DFT results

orthorhombic In1 N1 O1 Zn1 (space group #26)
functional: DFT-r2SCAN
EFG tensor eigenvalue V_zz for Zn: -8.07 ×10²¹ V/m²
EFG asymmetry parameter η at the Zn site: 0.46
modulus of the zinc nuclear quadrupole coupling e²Qq/h: 23.8 MHz
highest Zn NQR frequency: 6.88 MHz
EFG tensor eigenvalue V_zz for In: -16.3 ×10²¹ V/m²
EFG asymmetry parameter η at the In site: 0.65

Lu2Co17 (space group P63/mmc)
functional: DFT-r2SCAN
calculated bandgap: 0.00 eV

triclinic La2 Mo1 O6 Zn1 (space group #2)
functional: r2SCAN+U
E(VB) − E(VB−1) in the spin channel of the valence-band maximum: 0.01 eV

tetragonal Ba1 In1 La1 (space group #129)
functional: DFT-r2SCAN
ε_2^inter(3 eV): 6.0
ε_2^inter(5 eV): 5.4

orthorhombic Ca1 Cu1 Ga1 (space group #44)
functional: DFT-r2SCAN
Cu–Ga nearest-neighbor distance: 2.54 Å
Ca–Ga nearest-neighbor distance: 3.03 Å
Ca–Cu nearest-neighbor distance: 3.04 Å

KNiAu3(CN)6 (space group P312)
functional: DFT-r2SCAN
energy above the convex hull: 228 meV per atom
E_coh: 5.17 eV per atom
crystallographic density D_x: 4.55 g/cm3
ΔE_f with SOC: 0.133 eV per atom

orthorhombic As4 La5 S1 (space group #71)
functional: r2SCAN+rVV10
calculated bandgap: 0.00 eV

RbLi2(NH2)3 (space group Cmcm)
functional: r2SCAN+rVV10 shifted to the HSE06 gap
real part of the refractive index for E ∥ a at 589 nm: 1.62
refractive index along the b axis at 589 nm: 1.62
refractive index along the c axis at 589 nm: 1.71